Calculations on a (110) film of DyAl (about 10 Å thick) with GGA-PBEsol yield a lattice constant a of 3.557 Å, a lattice constant b of 5.031 Å, a mean distance to the nearest neighbour of 3.076 Å and a height between the outermost atoms of 8.117 Å.
With GGA-PBEsol, we obtain for MnCo3Ga2 (space group P4/mmm) a lattice constant a of 2.845 Å, a lattice constant c of 8.414 Å, a density of 9.051 g/cm³, a mean distance to the nearest neighbour of 2.445 Å and a mean distance from Mn to its 8 nearest neighbours of 2.432 Å.
With HSE06 hybrid DFT, we obtain for Te-site I (ITe) in Al2Se2Te (space group I4_1md) (sublattice concentration 1/8) a lattice constant a of 7.402 Å, a lattice constant c of 10.71 Å, a mean distance from the doped site to its 2 nearest neighbours of 2.682 Å and a change in volume per atom of 1.132 %.
Calculations on Sc5SiS4 (space group I4/m) with r2SCAN meta-GGA yield a lattice constant a of 8.336 Å, a lattice constant c of 5.265 Å, a density of 3.459 g/cm³, a mean distance to the nearest neighbour of 2.611 Å and a shortest distance between two atoms of 2.603 Å.